Compound  Case  Method  Remark  Result
short-circuited WSi₂(110)/ZrO₂(001)/WSi₂(110) capacitor with a ferroelectric Pca2_1 film  8 cation planes thick, tetragonal WSi2 strained to fit the film, abrupt single-domain model, polarization counted from cubic fluorite, at the interface that the polarization points toward  r2SCAN+rVV10  not checked against measurements; the electrode is strained by up to 7.2%; the film reconstructed here  N_contacts/A for O(film)–Si(electrode) 2.5 per nm²; closest O(film)···Si(electrode) contact 1.77 angstrom; interatomic distance averaged over O(film)···Si(electrode) contacts 1.78 angstrom; N_contacts/A for O(film)–W(electrode) 2.5 per nm²; closest O(film)···W(electrode) contact 2.30 angstrom; interatomic distance averaged over O(film)···W(electrode) contacts 2.31 angstrom
FE Hf₀.₅Zr₀.₅O₂(001) (Pca2_1) between Si-terminated MoSi₂(001) plates with no voltage across them  8 cation planes thick, ordered alloy, tetragonal MoSi2 strained to fit the film, abrupt single-domain model, polarization counted from cubic fluorite, at the interface that the polarization points toward  r2SCAN+rVV10  not checked against measurements; the film reconstructed here  N_contacts/A for O(film)–Si(electrode) 3.8 per nm²; closest O(film)···Si(electrode) contact 1.71 angstrom; interatomic distance averaged over O(film)···Si(electrode) contacts 1.71 angstrom; N_contacts/A for Zr(film)–Si(electrode) 9.5 per nm²; closest Zr(film)···Si(electrode) contact 2.67 angstrom; interatomic distance averaged over Zr(film)···Si(electrode) contacts 2.97 angstrom
a shorted capacitor of wurtzite ZnO (0001) between Si-ended NiSi2(111) electrodes  8 cation planes thick, fluorite-type NiSi2 strained to fit the film, abrupt single-domain model, at the interface that the polarization points away from  r2SCAN+rVV10  not checked against measurements  N_contacts/A for O(film)–Si(electrode) 8.3 per nm²; closest O(film)···Si(electrode) contact 1.78 angstrom; interatomic distance averaged over O(film)···Si(electrode) contacts 1.78 angstrom